Computed values

[r2SCAN+rVV10] ordered Ga0.25Al0.75As (P-43m): magnetic moment = 0.0 μB/atom